Calculated properties

At the r2SCAN+rVV10 level, BaSr$_2$SiO (P4/mmm, No. 123) shows a nearest neighbours (Sr–O) of 2.54 Å, a nearest neighbours (Ba–O) of 2.62 Å and a nearest neighbours (Ba–Si) of 3.59 Å.